With HISS, we obtain for vanadium replacing B in c-BN (net magnetization 2 μB (q = 0), 3 μB (q = -1)) a generalized coordinate change ΔQ, charge states 0/-1 of 0.80 amu^½ Å and a largest shift in atomic position between the relaxed 0 and -1 charge states of 0.11 Å.
Calculations on interstitial H in the near-interface region of the SiO2/GaN(1-100) system (on the a-SiO2 side, 3.3 Å from interface 1, bonds: 1 O at charge +1, 1 Si at charge -1) with HSE (remark: one site in one model; one charge is only metastable; its depth differs with its charge; this method missed its lab check; includes rebonding) yield an offset ΔQ of the potential energy minima in the configuration coordinate diagram, +1/0 of 5.8 amu^½ Å.
With HISS, we obtain for Ni on Hf's site in HfSiO4 [I41/amd] (net spin 3 μB at charge +1 and 2 μB at charge 0) a generalized coordinate change ΔQ, charge states +1/0 of 1.87 amu^½ Å and a largest shift in atomic position between the relaxed +1 and 0 charge states of 0.12 Å.
Calculations on H_i near the a-HfO2/a-In2O3 interface (on the a-HfO2 side, 3.4 Å from interface 1, bonds: 1 O at charge +1, 2 Hf at charge -1) with HSE (remark: one site in one model; one charge is only metastable; not converged with the cell's size; its depth differs with its charge; this method missed its lab check; includes rebonding) yield an offset ΔQ of the potential energy minima in the configuration coordinate diagram, +1/-1 of 27.9 amu^½ Å.
Calculations on O interstitial near the Ge(001) interface with GeO2 (5.2 Å deep in the a-GeO2 layer measured from interface 1, with bonds to 1 Ge and 1 O when charged 0, and to 2 Ge when charged -2) with HSE (remark: one site in one model; the defect moves or rebonds away from this site; its depth differs with its charge; this method missed its lab check; includes rebonding) yield an offset ΔQ of the potential energy minima in the configuration coordinate diagram, 0/-2 of 24.5 amu^½ Å.
Calculations on Li replacing Ga paired with Mg replacing Ga (Li_Ga–Mg_Ga) in GaN (spin magnetic moments of 1 and 2 μB in charge states 0 and -1, respectively, metastable in charge state 0) with HSE (remark: may be a broken-symmetry spin state) yield a generalized coordinate change ΔQ, charge states 0/-1 of 1.78 amu^½ Å and a largest shift in atomic position between the relaxed 0 and -1 charge states of 0.19 Å.
Calculations on Ti replacing Hf paired with the N interstitial (Ti_Hf–N_i) in baddeleyite-type HfO2 (net magnetization 1 μB (q = 0), 0 μB (q = -1)) with DD-r²SCAN (remark: one charge is never the lowest (negative U)) yield a generalized coordinate change ΔQ, charge states 0/-1 of 3.32 amu^½ Å and a largest shift in atomic position between the relaxed 0 and -1 charge states of 0.28 Å.
Calculations on N replacing O paired with the F interstitial (N_O–F_i) in quartz (SiO2) [P3221] (net magnetization 1 μB (q = -1), 0 μB (q = -2)) with HISS (remark: it has rearranged away from the named sites; the pair isn't bound at some charges) yield a generalized coordinate change ΔQ, charge states -1/-2 of 12.40 amu^½ Å and a largest shift in atomic position between the relaxed -1 and -2 charge states of 2.09 Å.